Calculated properties

crystal  system  theory  K off-centering distance d_off [Å]
beta-Si₃N₄  K_Si, net charge -3, off-centre K in the optimised geometry, akin to an interstitial with an adjacent vacancy  r2SCAN  2.32